DFT results

- dimer-reconstructed Si(100)-(2×1) surface with each dimer atom capped by one H, etch step (*Si)Si(OH)3 + H2O(g) + NH3(g) → *SiH + NH3(g) + Si(OH)4(g) (H2O breaking the last Si-Si back bond, with NH3 as the proton's relay; once the site has reacted with 2 H2O), simulation cell with a 1.18 nm² cross-section parallel to the surface: transition-state theory on r2SCAN+rVV10 (remark: this method missed its lab check on barriers) log10 of the rate constant of crossing the barrier in s⁻¹ (from the adsorbed state, 25 °C) 3.1, log10 of the rate constant of crossing the barrier in s⁻¹ (from the adsorbed state, 250 °C) 6.7, log10 of the rate constant of crossing the barrier in s⁻¹ (from the adsorbed state, 600 °C) 8.6
- the aqueous reaction H2O + H10N6OSi4 (SMILES O[Si]12N[SiH]3N[SiH](N[SiH](N3)N1)N2) → H12N6O2Si4 (SMILES N[SiH]1N[SiH]2N[SiH](N1)N[Si](O)(O)N2), undissociated molecules at 1 mol/L in pure water, no explicit solvent: LC-ωPBE-D3(BJ)/SMD//B3LYP-D4 (remark: checked against only a few measurements) Gibbs energy of reaction at 25 °C -83.0 kJ/mol